First-principles data

PET-OMat-S (machine-learned potential) gives Ba2AgSb (R3m) an elastic constant C44 of 6.95 GPa, a Poisson's ratio (Hill average) of 0.300, a longitudinal speed of sound in a polycrystal of 2.410 km/s, a transverse speed of sound in a polycrystal of 1.289 km/s and an elastic Debye temperature of 120.0 K. PBEsol gives HfSeH2 (No. 160) a formation energy of -0.9 eV per atom. rVV10 gives Au2AsPSe8 (P1) a lattice constant a of 6.001 Å, a lattice constant b of 7.396 Å, a lattice constant c of 8.130 Å, a density of 5.403 g/cm³ and a mean distance to the nearest neighbour of 2.362 Å. r2SCAN+D3(BJ)-ATM+SOC gives Sn3Se4Te2 (P3m1) (at 3 GPa) a density of states within about 0.2 eV of the Fermi level of 0.171 states/eV per atom. HSE06 predicts that LaRh2B2C (I4/mmm) has a calculated band gap of 0.0 eV. rMS-RPBEl predicts that Sr4SbCl5 (No. 71) (remark: doubtful) has a hole mass (harmonic mean over directions) of 0.691 m_e. HSE12s predicts that NiPd2In3 (No. 164) (constrained to the Pd2PtIn3 lattice) (remark: without LO-TO splitting) has a highest zone-center phonon of 153 cm⁻¹. rVV10 gives Hf3S2 (I4/mmm) a density of states within about 0.2 eV of the Fermi level of 0.317 states/eV per atom, a shear modulus (Hill average) of 63.12 GPa, a Young's modulus (Hill average) of 153.6 GPa, an elastic constant C11 of 216.5 GPa, an elastic constant C12 of 116.5 GPa and an elastic constant C13 of 55.24 GPa. SevenNet-l3i5 (machine-learned potential) predicts that HfNbRu2N4 (No. 156) (remark: without LO-TO splitting) has a highest zone-center phonon of 553 cm⁻¹. optB88-vdW gives ZrAuCu2 (Pmm2) (remark: doubtful: it includes the strain energy of another functional's geometry) a formation energy of -0.2 eV per atom. rev-vdW-DF2 gives PtTe2 (No. 139) a density of states within about 0.2 eV of the Fermi level of 0.648 states/eV per atom. PBEsol gives ordered In0.25Ga0.75Y (No. 123) a volume of 23 Å³ per atom.